Calculated properties

r2SCAN with spin–orbit coupling predicts that RbTl2BrF2 (space group P2_1/m) has a spin splitting of the valence band of 0.00 meV, a valence-band spin-splitting constant of 0.00 eV Å, a spin splitting of the conduction band of 0.00 meV and a conduction band spin splitting parameter α_c of 0.00 eV Å. r2SCAN with spin–orbit coupling gives KNa2TlI4 (space group P2/m) a spin splitting of the valence band of 0.00 meV, a valence-band spin-splitting constant of 0.00 eV Å, a spin splitting of the conduction band of 0.00 meV and a conduction band spin splitting parameter α_c of 0.00 eV Å. r2SCAN with spin–orbit coupling gives Ba2NF (space group R3m) a spin splitting of the valence band of 18 meV, a spin splitting of the conduction band of 0.00 meV and a conduction band spin splitting parameter α_c of 0.06 eV Å. r2SCAN with spin–orbit coupling gives oxyapatite (Ca10O(PO4)6) a spin splitting of the valence band of 0.00 meV and a spin splitting of the conduction band of 0.00 meV. r2SCAN with spin–orbit coupling predicts that Li2CuCl3 (space group Imm2) has a spin splitting of the valence band of 30 meV, a valence-band spin-splitting constant of 0.34 eV Å and a spin splitting of the conduction band of 0.00 meV. r2SCAN with spin–orbit coupling predicts that GeSbS (space group Pnna) has a spin splitting of the valence band of 0.00 meV, a valence-band spin-splitting constant of 0.00 eV Å, a spin splitting of the conduction band of 0.00 meV and a conduction band spin splitting parameter α_c of 0.00 eV Å. r2SCAN with spin–orbit coupling gives Zn2TiON2 (space group Cmc21) a spin splitting of the valence band of 15 meV and a spin splitting of the conduction band of 0.00 meV. r2SCAN with spin–orbit coupling gives KBiTeO6 (space group P312) a spin splitting of the valence band of 7 meV and a spin splitting of the conduction band of 0.00 meV.